Calculated properties

Crystal; Space group; System; Method; Work function [eV]; experiment
PdNiSi₂ (010) surface; Pmn2₁; 5.3-Å-thick slab; AM05; 4.79; -
IrAl; -; slab model of the (110) surface, ≈11 Å thick, Al → Pt substitution at the outermost Al sites; DFT (PBE); 5.60; -
ZrTiSi2; P21/m; (010) surface, 7.4 Å film; PW91; 3.73; -
TiNiS₂ (010) surface; Imm2; 11.2-Å-thick slab; DFT-LDA; 5.12; -
rock-salt TiN; Fm-3m; (110) surface, 10.4 Å film; DFT (PBE); 3.15; TiN (Fm-3m): work function = 3.74 eV (approximate value)
HfTiSi2; Pmc21; (010) surface, 5.1 Å film; DFT (PBEsol); 4.18; -
rutile VO2; P42/mnm; (001) surface, 5.6 Å film; DFT (PBEsol); 4.81; VO2 (P21/c): work function = 4.81 eV
PdNiGeSi (010) surface; P2₁/m; 3.4-Å-thick slab; DFT-LDA; 4.77; -